First-principles data

| formula | space group | theory | calculated least direct gap [eV] |
|---|---|---|---|
| FeSeCl7 | P1, No. 1 | r²SCAN+rVV10 | 2.13 |